C at the Σ19 (116)[11̄0] STGB in bcc Mo, one solute atom per 0.61 nm²
functional: RPBE
remark: the same calculation in r2SCAN missed its lab check
E_seg,min (from a bulk Mo interstitial site, negative if bound): -2.24 eV